First-principles data

| Crystal | Functional | Remark | Shortest interfacial C–Rh bond, adsorbate C to surface Rh [Å] | Shortest interfacial O–Rh bond, adsorbate O to surface Rh [Å] | Longest C-C bond length in the adsorbate [Å] | Length of the longest C-O bond within the adsorbed species [Å] | Internal O-Si bond length of the adsorbate [Å] | Length of the longest Si-H bond within the adsorbed species [Å] |
|---|---|---|---|---|---|---|---|---|
| SiH$_{3}$OC(CH$_{3}$)(CHC(CH$_{3}$)(O))(ads) on Rh(211) | rev-vdW-DF2 | a lower, chelated state may have been missed | 2.10 | 2.08 | 1.51 | 1.44 | 1.70 | 1.49 |